formula	case	theory	remark	EB(Cu 2p3/2) (EF = 0, calibrated to one experimental line) [eV]	binding energy offset of the copper 2p3/2 photoemission peak from the substrate's own peak [eV]	Cu 2p3/2 CLS in the initial-state approximation, relative to the substrate peak [eV]	final-state component of the Cu 2p3/2 CLS (referenced to the substrate line) [eV]
bare Cu(111)	surface Cu atom (bonded to 9 Cu, and to O of the adsorbate; 0.1 Å above the adsorbate-free surface's top heavy atom) beside intact adsorbed Co(CO)3(NO), coverage 1.14 per nm²	r2SCAN ΔSCF on r2SCAN+rVV10 geometries	its lab check passed, but had no case like this	932.52	-0.28	-0.22	-0.06